First-principles data

[PET-OMAD-S (machine-learned potential)] AgGaSTe (space group I212121): formation enthalpy = -0.34 eV atom⁻¹
[DFT-LDA] rhombohedral MgCd₂Hg₂S₅ (magnesium cadmium mercury sulfide) (space group R3m): formation enthalpy = -0.66 eV atom⁻¹
[DFT (PBEsol)] orthorhombic MoAgCu₂ intermetallic (space group Pmm2): formation enthalpy = 0.41 eV atom⁻¹
[BEEF-vdW] orthorhombic Br1 Cs2 I5 Pb2 (space group Amm2): formation enthalpy = -1.30 eV atom⁻¹
[DFT (PBEsol)] cubic SrLaAgGe (strontium lanthanum silver germanide) (space group F4̄3m): formation enthalpy = -0.49 eV atom⁻¹
[DFT (PBEsol)] tetragonal Li₂CdTiO₄ (lithium cadmium titanium oxide) (space group I4̄): formation enthalpy = -2.23 eV atom⁻¹
[DFT-LDA] tetragonal CoNiAl₂ intermetallic (space group P4/mmm) (remark: doubtful: it includes the strain energy of another functional's geometry): formation enthalpy = -0.70 eV atom⁻¹
[DFT (PBEsol)] hexagonal RbCsSc₂Se₄ (rubidium cesium scandium selenide) (space group P6̄m2): formation enthalpy = -1.61 eV atom⁻¹
[optB88-vdW] tetragonal CuAuIn₄ intermetallic (space group P4/mmm): formation enthalpy = -0.11 eV atom⁻¹
[TM] tetragonal Al4 As1 Sb3 (space group P4̄m2): formation enthalpy = -0.11 eV atom⁻¹
[DFT (PBEsol)] Al2AsSb (space group I-42d): formation enthalpy = -0.27 eV atom⁻¹
[optB88-vdW] monoclinic Au2 Ba1 O2 Se2 Sn1 (space group C2) (remark: doubtful: it includes the strain energy of another functional's geometry): formation enthalpy = -1.02 eV atom⁻¹
[PET-OMat-S (machine-learned potential)] IrRh2Ga3 (space group P4/mmm): formation enthalpy = -0.57 eV atom⁻¹
[TM] Mg2Ge4Te2SSe3 (space group Cm) (remark: doubtful: it includes the strain energy of another functional's geometry): formation enthalpy = -0.46 eV atom⁻¹
[HSE06 hybrid DFT] rhombohedral Cs₂AuH (cesium gold hydride) (space group R3̄m): formation enthalpy = -0.20 eV atom⁻¹
[r2SCAN meta-GGA] MgAgAs-type LuNiSb: formation enthalpy = -0.96 eV atom⁻¹